crystal	symmetry	functional	result	observed
Pb$_{3}$Cs$_{4}$GeBr$_{12}$	Im$\bar{3}$m	r2SCAN	crystallographic density D$_{x}$ 4.549 g/cc; mean NN distance 3.124 Å; lattice parameter a 11.68 Å; avg. NN distance at the Ge site (6 neighbors) 2.810 Å	-
TiZrBa$_{2}$O$_{6}$	Fm$\bar{3}$m	PBE	crystallographic density D$_{x}$ 6.030 g/cc; mean NN distance 2.199 Å; lattice parameter a 8.250 Å; avg. NN distance at the Ba site (5 neighbors) 2.917 Å	-
Ba2C	R-3m	r2SCAN+D3(BJ)	crystallographic density D$_{x}$ 4.435 g/cc; mean NN distance 2.819 Å; lattice parameter a 4.123 Å; c lattice constant 21.87 Å; avg. NN distance at the C site (6 neighbors) 2.819 Å	-
Nb$_{2}$AlLiO$_{6}$	Pmm2	r2SCAN	crystallographic density D$_{x}$ 4.548 g/cc; mean NN distance 1.848 Å; lattice parameter a 2.973 Å; cell parameter along the b axis 9.645 Å; c lattice constant 4.020 Å; avg. NN distance at the Nb site (4 neighbors) 1.976 Å	-
TaHf	I4$_{1}$/amd	PBE	crystallographic density D$_{x}$ 14.95 g/cc; mean NN distance 2.960 Å; lattice parameter a 6.838 Å; c lattice constant 6.829 Å	-
Ta$_{3}$HfSi$_{3}$Ge	Pm	PBE	crystallographic density D$_{x}$ 11.28 g/cc; mean NN distance 2.552 Å; lattice parameter a 5.082 Å; cell parameter along the b axis 3.839 Å; c lattice constant 6.626 Å; angle β between the conventional lattice vectors a and c 90.53 °	-
PtPd	Imm2	PBEsol	crystallographic density D$_{x}$ 16.99 g/cc; mean NN distance 2.741 Å; lattice parameter a 3.889 Å; cell parameter along the b axis 3.893 Å; c lattice constant 15.57 Å; avg. NN distance at the Pd site (12 neighbors) 2.751 Å	-
Zr$_{3}$Se$_{2}$S$_{4}$	P$\bar{1}$	r2SCAN+D3(BJ)	crystallographic density D$_{x}$ 4.346 g/cc; mean NN distance 2.588 Å; lattice parameter a 6.420 Å; cell parameter along the b axis 6.421 Å; c lattice constant 7.011 Å; avg. NN distance at the Zr site (6 neighbors) 2.605 Å	-
ZnCu$_{2}$MgO$_{4}$	Pm	PBEsol	crystallographic density D$_{x}$ 5.053 g/cc; mean NN distance 1.931 Å; lattice parameter a 5.228 Å; cell parameter along the b axis 3.218 Å; c lattice constant 5.485 Å; angle β between the conventional lattice vectors a and c 90.02 °	-
zirconium orthosilicate	Cmmm	PBEsol	crystallographic density D$_{x}$ 4.927 g/cc; mean NN distance 1.853 Å; lattice parameter a 6.372 Å; cell parameter along the b axis 6.552 Å; c lattice constant 2.959 Å; avg. NN distance at the Si site (6 neighbors) 1.844 Å	ZrSiO4 (zircon, I41/amd): density = 4.7 g/cm³ (mineral)
ordered Hf$_{0.5}$Zr$_{0.5}$O$_{2}$	Pc	PBE	crystallographic density D$_{x}$ 7.795 g/cc; mean NN distance 2.087 Å; lattice parameter a 5.166 Å; cell parameter along the b axis 5.217 Å; c lattice constant 5.351 Å; angle β between the conventional lattice vectors a and c 99.66 °	-
ordered ZrSi$_{0.75}$Ge$_{0.25}$	P2/m	PBE	crystallographic density D$_{x}$ 5.817 g/cc; mean NN distance 2.734 Å; lattice parameter a 5.006 Å; cell parameter along the b axis 3.965 Å; c lattice constant 7.576 Å; angle β between the conventional lattice vectors a and c 97.94 °	-